[PBEsol] yttrium indium aluminum oxide YIn₃Al₄O₁₂ [R3, No. 146]: theoretical density = 5.660 g/cm3, average nearest-neighbor distance = 1.974 Å, lattice parameter along the a axis = 5.231 Å, c = 27.24 Å, average distance from In to its 6 nearest neighbors = 2.187 Å, average distance from Y to its 6 nearest neighbors = 2.248 Å
[PBEsol] SnSi₃S₄Se₄ [P1, No. 1]: theoretical density = 3.572 g/cm3, average nearest-neighbor distance = 2.211 Å, lattice parameter along the a axis = 6.053 Å, unit cell dimension b = 6.130 Å, c = 8.158 Å, average distance from Si to its 4 nearest neighbors = 2.215 Å
[PBEsol] WAu3 [Fm-3m] (remark: doubtful): theoretical density = 19.16 g/cm3
[PBE] W3SiGe5 [Fmm2]: theoretical density = 11.49 g/cm3, average nearest-neighbor distance = 2.671 Å, lattice parameter along the a axis = 4.702 Å, unit cell dimension b = 14.11 Å, c = 8.211 Å, average distance from Si to its 10 nearest neighbors = 2.716 Å
[PBEsol] ZrGeSi4N8 [Pm]: theoretical density = 3.894 g/cm3, average nearest-neighbor distance = 1.771 Å, lattice parameter along the a axis = 7.866 Å, unit cell dimension b = 3.020 Å, c = 7.918 Å, conventional-cell β = 118.3 deg
[PBEsol] K₂Na₂AsCl [Pmn2₁, No. 31]: theoretical density = 2.202 g/cm3, average nearest-neighbor distance = 3.026 Å, lattice parameter along the a axis = 4.932 Å, unit cell dimension b = 8.080 Å, c = 8.875 Å, average distance from As to its 9 nearest neighbors = 3.162 Å
[PBE+D3(BJ)] Re3MoTe8 [Pm]: theoretical density = 9.529 g/cm3, average nearest-neighbor distance = 2.683 Å, lattice parameter along the a axis = 6.290 Å, unit cell dimension b = 3.406 Å, c = 13.63 Å, conventional-cell β = 90.16 deg
[PBEsol] Sn₃GeSi₈ [P1, No. 1]: theoretical density = 3.872 g/cm3, average nearest-neighbor distance = 2.407 Å, lattice parameter along the a axis = 6.978 Å, unit cell dimension b = 7.001 Å, c = 7.015 Å, average distance from Ge to its 4 nearest neighbors = 2.480 Å